Calculations on monoclinic C₁₅H₁₇N₃O₂ (P2₁) with HSE yield a calculated band gap of 4.29 eV.

Calculations on Ba2Ag2CuZnF14 (C2/c) with HSE yield a calculated band gap of 0.50 eV.

Calculations on monoclinic Rb₃KIn₂Br₆ (C2/m) with HSE yield a calculated band gap of 3.64 eV.

Calculations on orthorhombic Cu₃RhF₈ (C222) with r²SCAN yield a calculated band gap of 0.00 eV.

With r²SCAN, we obtain for monoclinic SrFeOS (P2₁/m) a calculated band gap of 0.96 eV.

Calculations on tetragonal Na₂Al(OH)₄Cl (P4/nmm) with HSE yield a calculated band gap of 6.48 eV.

With r²SCAN, we obtain for tetragonal YMgPt₂ (P4/mmm) a calculated band gap of 0.00 eV.

With r²SCAN+U, we obtain for triclinic CoFe₂V₃(PO₄)₆ (P1) a calculated band gap of 0.60 eV.

With r²SCAN, we obtain for tetragonal FrRb₂PdF₅ (P4/mbm) a calculated band gap of 2.78 eV.

Calculations on Cs2CuCl4 (Pnma) with r²SCAN+rVV10 yield a calculated band gap of 0.73 eV.

Experimentally, CrO3 (Ama2) has an optical gap of 2.0 eV. Calculations on orthorhombic chromic anhydride (Pmc2₁) with HSE yield a calculated band gap of 2.97 eV.

Calculations on Y2MnCrO6 (P21/c) with HSE yield a calculated band gap of 2.53 eV.